Simulation summary

| formula | space group | case | functional | remark | equilibrium activation energy Q for diffusion via Mo vacancies in the Mo-rich limit, measured from its lowest-energy site [eV] | activation energy for Mo-vacancy-mediated diffusion at equilibrium under N-rich conditions, referenced to the most stable site [eV] |
|---|---|---|---|---|---|---|
| MoN | Pnma | dissolved W, rich limits set by the pure elements or spontaneous vacancies, ignoring other compounds | PBEsol on r²SCAN geometries | the same calculation in r2SCAN missed its lab check; the perfect host can distort, which makes this less sure; this route is in doubt | 4.05 | 2.98 |